At the hybrid DFT (HSE06) level, a neutral rhodium antisite on the calcium site (Rh_{Ca}) in tetragonal Ca4RhPd3 (space group P4/mmm) (32-atom host supercell, chemical potentials taken from the elemental phases) (remark: doubtful: it includes the strain energy of another functional's geometry) shows a ΔEf of 1.91 eV.
At the EAM (force field) level, orthorhombic Co5PdNi6(010) (space group Cmmm) (d_slab = 10.4 Å) shows a surface energy per unit area of 1.98 J/m2.
According to WC, tetragonal Mg2CuAl (space group P4mm) has a DOS near EF (about ±0.2 eV) of 0.350 states/eV per atom and an average Fermi velocity of 9.874 10⁵ m/s.
According to MACE-MPA-0 (machine-learned potential), a barium atom occupying a lanthanum lattice site (Ba_{La}) in monoclinic CaLa2CoBi (space group P2/m) (1 of 12 replaced) has a substitution energy of 0.74 eV.
According to DFT (LDA), cubic MgTiIrAl(110) (space group F-43m) (d_slab = 17.5 Å) has a work function Φ of 4.26 eV.
According to DFT (r2SCAN), tetragonal Cd2SnGeAs4 (space group I-42m) has a unit-cell edge length a of 5.905 angstrom and a c-axis length of 12.29 angstrom.
At the hybrid DFT (HSE06) level, a neutral germanium self-interstitial (Ge_{i}) in monoclinic Ge5Si2C9 (space group Pm) (32-atom host supercell) shows a DOS near EF (about ±0.4 eV) of 0.092 states/eV per atom.
At the DFT (PBEsol) level, tetragonal Zr2Ni2InSb (space group I-42d) shows a ΔEf of -0.68 eV/atom.
At the r2SCAN+SOC level, tetragonal ZrAg2(100) (space group I4/mmm) (d_slab = 3.5 Å) shows a surface energy per unit area of 1.64 J/m2.
According to PET-OMAD-S (machine-learned potential), monoclinic K2NbCl2Br4 (space group C2/m) has a mean atomic volume of 29.2 Å^3/atom.
At the hybrid DFT (HSE06) level, orthorhombic RuNi5 (space group Pmmn) shows a DOS near EF (about ±0.4 eV) of 0.220 states/eV per atom, a spin polarisation near the Fermi level of -20.74 % and a largest atomic spin magnetic moment of 1.909 μB.
At the rVV10 level, orthorhombic La2Ni3IrGe4 (space group Cmm2) shows a DOS near EF (about ±0.4 eV) of 0.687 states/eV per atom.
At the DFT (r2SCAN) level, hexagonal RbLuO2(11-20) (space group P6_3/mmc) (d_slab = 5.1 Å) shows a surface energy per unit area of 1.18 J/m2.
According to evGW0@r2SCAN, hexagonal BaSi4O9 (space group P-6c2) has a calculated widest DOS gap near the Fermi level EF of 7.189 eV and a calculated energy gap between occupied and unoccupied states of 7.189 eV.
According to DFT (PBEsol), NbTi2C3 (space group P-3m1) has a DOS near EF (about ±0.2 eV) of 0.277 states/eV per atom.
At the MACE-MPA-0 (machine-learned potential) level, the (10-10) surface of MgScGa (space group P63/mmc) (8.2 Å film) shows a surface energy per unit area of 1.37 J/m2.